CoGa8Ta [Pm-3m] by r2SCAN meta-GGA => density 7.12 g/cm³, energy above competing phases 42 meV/atom, cohesive energy 3.66 eV/atom, states at Fermi level 0.21 per eV per atom
LiAg3Te2 [P-1] by r2SCAN+rVV10 => volume 22.3 Å³ per atom
inverse perovskite Ba3OSi by DFT (PBE) => volume 31.2 Å³ per atom
Ag2F [P-4m2] by HSE06 hybrid DFT => formation energy -0.69 eV per atom; vs lab value: Ag2F (P-3m1): formation enthalpy -211 kJ/mol (298.15 K)
H6LiNa2Ni [Fm-3m] by r2SCAN meta-GGA => formation energy -0.25 eV per atom
Ni2Re2Ta2W3 [I4/mmm] by r2SCAN meta-GGA => formation energy -0.20 eV per atom
AgLiMnTe2 [Fdd2] by r2SCANh => calculated band gap 2.50 eV
B2Rh5ScU2 [P4/mbm] by r2SCAN meta-GGA => largest atomic moment 2.05 μB, magnetisation 0.37 T, size of the spin polarisation at Fermi level 66 %, lead of parallel spins over the best other order 4 meV per magnetic atom
Al3Gd6Pd [Immm] by r2SCAN meta-GGA => volume 26.6 Å³ per atom
Ag2NbO6Ru [C2] by r2SCAN meta-GGA => formation energy -1.42 eV per atom
Mn3Rh4Sb3 [P-3m1], pair: Mn Sb by PET-OMATPES, in a cluster expansion on structures that the potential relaxed and DFT didn't (remark: or higher) => disordering temperature by a learned potential's cluster expansion 4000 K, temperature of full disorder by a learned potential's cluster expansion 4000 K
Mg7S10Y2 [P-1] by HSE06 hybrid DFT => calculated least direct gap 3.09 eV
CuCdF4 [I4/mcm] by r2SCAN meta-GGA => magnetic moment 0.00 μB per atom
F12Fe3Li5 [P1] by r2SCAN+U => calculated least direct gap 0.54 eV
LaAuCdAs2 [P3m1] by r2SCAN+rVV10 => density 8.23 g/cm³, energy above competing phases 20 meV/atom, cohesive energy 3.92 eV/atom
NaSb [P21/c] by HSE06 hybrid DFT => calculated band gap 0.91 eV; vs lab value: band gap 0.8 eV (monoclinic, approximate)
As4H4N2S4 [C2] by r2SCAN+D4 => formation energy -0.13 eV per atom
AuCa2Sb [Fm-3m] by HSE06 hybrid DFT => calculated least direct gap 0.36 eV
RaZn2Si2 [I4/mmm] by r2SCAN meta-GGA => magnetic moment 0.00 μB per atom
LiO6RuW [P-421m] by r2SCAN+U => formation energy -1.84 eV per atom
AlGdSi [I41md] by DFT (PBE) => density 5.66 g/cm³, energy above competing phases -16 meV/atom, cohesive energy 4.52 eV/atom, states at Fermi level 0.17 per eV per atom
K2PdS2 [Immm] by HSE06+D3 => calculated band gap 2.32 eV
CaP2Zn2 [P-3m1] by HSEsol => calculated band gap 1.43 eV
Ba3BrFeTe4 [I4/mcm] by DFT (PBE) => volume 36.0 Å³ per atom